Within r²SCAN, In2BNP2 [Cm] is found to have a shortest In–X distance (X in the first shell) of 2.204 Å and a distance from indium to the furthest atom in its first coordination sphere of 2.218 Å.
Within HSE06, In2Al2PAsSb2 [Cm] is found to have a shortest In–X distance (X in the first shell) of 2.557 Å and a distance from indium to the furthest atom in its first coordination sphere of 2.814 Å.